Relaxed structures from a DFT study of interstitial H in amorphous In-W oxide (In:W = 5:1)

They can include metastable forms and reference structures, such as a clean host or a free molecule. Learned potentials proposed many of the starting structures, and made any amorphous part.

A periodic cell (HIn50O105W10, charge -1), relaxed in HSE06:
166
Lattice="13.1703 0 0 0 13.1703 0 0 0 13.1703" pbc="T T T"
In 7.249 5.032 0.022
O 4.94 2.132 0.091
O 7.548 0.302 0.25
In 0.92 3.868 0.337
In 2.569 6.824 0.346
O 7.351 10.338 0.518
O 2.629 13.072 0.481
In 6.037 8.66 0.648
In 3.241 10.958 0.698
O 5.463 4.518 0.922
O 0.734 5.913 0.884
O 11.175 5.966 0.883
O 4.468 7.298 0.875
O 10.186 8.882 0.914
In 10.512 3.739 1.115
In 9.272 6.943 1.116
In 6.24 11.973 1.319
O 8.761 4.795 1.482
O 7.109 7.045 1.468
O 2.234 3.025 1.736
O 0.386 0.607 1.807
O 12.485 3.646 1.793
O 2.1 8.129 1.888
O 4.958 10.181 1.859
O 1.555 10.625 1.877
In 5.49 2.63 2.009
O 10.395 1.893 2.15
O 11.708 10.807 2.156
O 4.822 0.14 2.424
O 7.457 2.465 2.387
In 5.29 6.09 2.421
O 12.682 8.318 2.446
In 2.654 0.93 2.493
O 3.245 5.263 2.6
In 12.531 5.989 2.555
W 11.046 9.234 2.753
In 0.181 11.954 2.88
O 10.007 7.591 3.005
In 12.311 1.937 3.091
O 9.292 10.316 3.095
O 7.367 12.509 3.116
In 8.79 1.108 3.161
W 1.376 8.973 3.244
O 3.94 2.51 3.427
W 2.368 3.942 3.417
In 8.08 4.182 3.587
O 5.976 4.436 3.659
O 0.867 4.856 3.779
O 1.269 2.276 3.929
O 3 9.486 3.995
O 5.228 7.295 4.098
In 5.038 9.352 4.072
O 2.153 12.865 4.11
O 12.495 0.111 4.266
O 6.928 10.096 4.345
O 0.646 10.428 4.27
O 11.68 5.744 4.413
W 8.401 11.171 4.378
O 9.552 12.764 4.399
In 5.559 12.962 4.359
O 1.057 7.704 4.481
O 11.332 9.367 4.473
In 9.664 6.264 4.699
O 8.505 2.307 4.908
O 11.528 2.77 4.873
O 3.063 4.145 5.14
In 5.038 3.326 5.165
In 2.527 11.145 5.299
O 4.614 11.333 5.267
O 5.733 1.469 5.532
In 1.027 0.954 5.567
In 12.762 4.292 5.566
O 9.213 10.652 5.831
In 11.128 12.915 5.833
O 7.098 12.272 5.852
In 5.18 6.706 6.097
O 9.603 7.821 6.065
In 9.925 2.976 6.353
O 5.076 8.867 6.385
O 9.407 5.044 6.528
In 10.822 9.398 6.544
In 7.545 1.085 6.594
In 1.092 7.642 6.57
O 1.166 2.97 6.726
O 5.119 4.639 6.752
O 2.038 9.56 6.788
O 11.788 11.207 6.8
O 12.639 0.674 6.927
O 3.118 6.792 6.911
In 5.972 10.753 6.938
O 1.795 12.374 6.86
O 0.482 5.691 6.986
O 7.016 6.474 7.024
O 9.731 0.798 7.103
In 2.482 4.695 7.149
H 9.906 5.453 7.255
O 11.657 3.715 7.382
O 8.114 2.855 7.578
O 12.657 8.703 7.633
In 0.419 10.731 7.594
In 8.513 7.642 7.783
In 7.018 4.552 7.87
O 7.508 9.7 7.942
In 3.706 8.757 7.987
O 3.75 1.333 8.117
In 12.945 2.161 8.233
O 6.336 0.463 8.378
O 10.382 6.607 8.629
O 9.963 9.307 8.584
O 4.596 10.58 8.643
In 12.135 5.219 8.708
In 2.416 12.806 8.833
O 5.768 3.061 8.958
O 8.782 11.886 8.954
In 9.913 0.454 9.133
W 5.124 1.471 9.225
O 2.587 4.627 9.225
O 5.253 7.258 9.309
O 1.363 11.048 9.409
O 1.232 1.166 9.455
O 2.479 8.132 9.503
In 11.589 8.198 9.5
W 8.387 10.264 9.516
O 11.193 1.957 9.673
O 7.598 5.592 9.656
O 13.167 3.573 9.809
O 13.113 6.612 9.862
O 7.953 8.044 9.893
O 11.425 12.299 9.921
O 10.733 4.511 10.227
In 1.975 2.899 10.291
In 1.969 6.286 10.305
O 3.99 12.929 10.256
W 6.442 6.971 10.531
O 6.92 10.655 10.477
In 9.494 6.128 10.554
In 4.859 11.01 10.747
O 4.01 2.385 10.769
In 1.604 9.468 10.819
O 12.519 9.723 10.853
O 6.139 0.914 10.982
O 8.893 0.893 10.95
O 9.598 10.157 10.959
W 11.571 3.071 11.158
W 11.903 11.379 11.329
O 10.971 7.418 11.365
O 5.77 5.499 11.516
O 6.029 8.242 11.741
O 3.212 10.184 11.884
W 7.546 1.341 11.987
O 12.387 1.716 12.05
O 1.293 7.638 11.98
O 0.233 12.07 11.956
O 12.633 4.403 12.095
O 2.708 5.138 12.118
In 4.01 0.656 12.234
In 4.444 3.949 12.242
O 1.821 2.351 12.321
O 7.489 3.077 12.277
O 10.202 3.137 12.321
O 8.387 6.457 12.267
In 12.501 6.536 12.393
O 10.799 11.635 12.69
O 4.976 11.962 12.757
In 0.739 0.668 12.958
In 9.219 10.258 12.984
